DFT results

Within HSE06, B on Si's site next to Cl on C's site in 4H-SiC (P63mc) (4H polytype, charge +1, spin 1/2, on the hexagonal site of C and the quasi-cubic site of Si, about C1 symmetry, nucleus: Si with 4 C at 1.87 to 1.90 Å, 3.14 Å from the atom with the most spin) (remark: rough, as it's sensitive to the k-mesh; the isotropic part lacks core polarization) is found to have a ²⁹Si principal hyperfine coupling constant (smallest in magnitude) of -22.3 MHz, a ²⁹Si A-tensor principal component of second-largest magnitude of -22.5 MHz and a largest-magnitude principal value of the ²⁹Si hyperfine tensor of -26.0 MHz.